Simulation summary

crystal	symmetry	system	theory	remark	result
Cu1 Pt2 Ti1	I4/mmm	(100) slab, 3.9 Å film	r2SCAN meta-GGA	-	density of states within about 0.2 eV of the Fermi energy 0.843 states/eV per atom
Cd1 Pb2 Se1 Te2	P-3m1	antimony substitutional on tellurium (Sb<sub>Te</sub>), 1 in 8	optB88-vdW	doubtful: it includes the strain energy of another functional's geometry	energy of substitution 1.43 eV
Al1 P1 Se3	R3	isolated sheet, 1 layer	DFT-LDA	-	CBM effective mass 0.20 m0
MgCd2O3	Cc	(010) surface, 5.2 Å film	DFT (PBEsol)	-	ionisation energy 5.63 eV
gold	I4/mmm	gallium at a substitutional site (Ga<sub>Au</sub>), 1 in 36	GAM	-	density of states within about 0.4 eV of the Fermi energy 0.275 states/eV per atom
Ba1 Fe1 P2 Rh1	I-4m2	(100) slab, 7.7 Å film	DFT (PBEsol)	-	magnetic moment 0.11 μ_B/atom
Nb2WSi3C6	P3m1	neutral C vacancy (site 5 of 6), 48-atom cell, from the pure elements	HSE06 hybrid DFT	doubtful: it includes the strain energy of another functional's geometry	formation energy 0.97 eV
Au7 Cu8 V1	C2/m	far pair	HISS	-	density of states within about 0.4 eV of the Fermi energy 0.239 states/eV per atom; spin polarization P close to the Fermi level -4.02 %; total spin moment per cell 5.381 μB; maximum spin magnetic moment on a single atom 2.493 μB
Fe5 Hf6 Ni1	Immm	-	HSE06 hybrid DFT	doubtful: it includes the strain energy of another functional's geometry	enthalpy of formation 0.07 eV atom⁻¹
As1 Rh1 Ti1	P-62m	(10-10) slab, 5.6 Å film	DFT (PBEsol)	-	E<sub>vac</sub> − E<sub>F</sub> 4.14 eV
BaMgN4	C2	-	DFT (PBEsol)	-	atomic volume 15.0 Å³ per atom
Ba1 O3 Rh1 Sr1	C2/m	-	MACE-MPA-0 (machine-learned potential)	without LO-TO splitting	ω<sub>max</sub>(Γ) 564 1/cm
monoclinic zirconia	-	gadolinium substitutional on zirconium (Gd<sub>Zr</sub>), 1 in 8	HSE06 hybrid DFT	doubtful: it includes the strain energy of another functional's geometry	energy of substitution 3.83 eV
ordered Ba<sub>0.75</sub>Sr<sub>0.25</sub>CuO<sub>2</sub>	Cm	-	MACE-MPA-0 (machine-learned potential)	-	Voigt–Reuss–Hill shear modulus 36.17 GPa; modulus of elasticity (Hill average) 94.55 GPa; maximum phonon frequency at Γ (simulation cell) 539.8 1/cm; mixing energy relative to SrCuO<sub>2</sub> and BaCuO<sub>2</sub> in the Cmcm structure 10.80 meV atom⁻¹; polycrystalline Poisson's ratio ν (Hill average) 0.307; aggregate compressional wave velocity V<sub>P</sub> 4.835 km/s
Bi2 Ca1 F8	-	slab cut parallel to the (100) plane, about 8 Å thick (on the ordered crystal's own axes)	DFT-LDA	-	ionisation energy 8.75 eV
V2Pd3	P21/m	-	HISS	-	theoretical band-gap energy 0.00 eV
SrPd2Sb	Pnma	(100) surface, 7.8 Å film	r²SCAN+SOC	doubtful: it includes the strain energy of another functional's geometry	E<sub>surf</sub> 1.01 J m-2
SnGe3O8	Pmmm	F substituting for O (site 3 of 4), 1 in 32	r2SCAN meta-GGA	-	length of lattice vector a 2.973 Å; b 6.428 Å; lattice parameter c 6.413 Å; mean distance between the dopant and its 3 nearest neighbours 2.088 Å; relative change in volume per atom 1.879 %
Fr2 O4 Ta1 Tl1	Imm2	neutral thallium-on-tantalum antisite (Tl<sub>Ta</sub>), 32-atom cell	r2SCAN meta-GGA	-	avg. 1NN radial relaxation around the defect (+ outward, − inward) 0.307 Å; max. displacement of host atoms 0.427 Å
ordered Cd<sub>0.5</sub>Zn<sub>0.5</sub>S<sub>0.25</sub>Te<sub>0.75</sub>	Cm	-	r2SCAN meta-GGA	-	length of lattice vector a 7.514 Å; b 4.344 Å; lattice parameter c 14.44 Å; crystal density 5.429 g cm⁻³; average nearest-neighbor distance ⟨d<sub>NN</sub>⟩ 2.638 Å; average distance from Zn to its 4 nearest neighbors 2.619 Å
Al3GaSe3S2	Cm	-	DFT (PBEsol)	-	density of states within about 0.4 eV of the Fermi energy 0.211 states/eV per atom
RbTlBr3	R-3	neutral Tl vacancy (site 1 of 2), 40-atom cell, from the pure elements	vdW-DF2	doubtful: it includes the strain energy of another functional's geometry	formation energy 1.72 eV
Pb4 Se3 Sn1 Te2	Cm	-	SOGGA	-	atomic volume 29.4 Å³ per atom
Sb4 Te3	R-3m	gallium substitutional on antimony (Ga<sub>Sb</sub>) (6-fold site), 1 in 16	PET-OMat-S (machine-learned potential)	-	energy of substitution -0.39 eV
Ag3 Sn1	I4/mmm	(100) slab, 6.3 Å film	DFT (PBEsol)	-	E<sub>vac</sub> − E<sub>F</sub> 4.39 eV
Ge1 Pd2	I4/mmm	gallium substitutional on germanium (Ga<sub>Ge</sub>), 1 in 8	r2SCAN meta-GGA	-	length of lattice vector a 4.153 Å; lattice parameter c 5.703 Å; mean distance between the dopant and its 8 nearest neighbours 2.533 Å; relative change in volume per atom -0.271 %
Bi2 Ca1 O8 Ru1	P2/m	neutral missing oxygen atom (v<sub>O</sub>) (site 1 of 3), 24-atom cell, from the pure elements	MACE-MPA-0 (machine-learned potential)	doubtful	formation energy 0.85 eV
Cu2 Ga1 Mg3 Y3	P31m	neutral gallium-on-magnesium antisite (Ga<sub>Mg</sub>), 27-atom cell, from the pure elements	PET-OMAD-S (machine-learned potential)	-	formation energy -0.84 eV
As1 In6 N2 P3	Cm	silicon substitutional on arsenic (Si<sub>As</sub>), 1 in 4	PET-OMat-S+D3(BJ) (machine-learned potential)	-	energy of substitution 1.54 eV
ordered Zr<sub>0.5</sub>Ti<sub>1.5</sub>CS	P3m1	neutral missing carbon atom (v<sub>C</sub>) (next to 6 Ti), 32-atom cell	DFT (PBEsol)	-	density of states within about 0.4 eV of the Fermi energy 0.415 states/eV per atom
Ir1 Ta1	Pmma	arsenic substitutional on iridium (As<sub>Ir</sub>) (site 1 of 2), 1 in 12	HISS	-	density of states within about 0.4 eV of the Fermi energy 0.538 states/eV per atom
ordered Mg<sub>0.5</sub>Zn<sub>0.5</sub>S	Pnma	(100) slab, 9.4 Å film	DFT (PBEsol)	-	E<sub>surf</sub> 0.40 J m-2